Crystal & Space group & Method & ΔH$_{f}$ [eV/atom] \\
\hline
Sn$_{5}$MgS$_{6}$ & P4mm & r2SCAN+rVV10 & -0.56 \\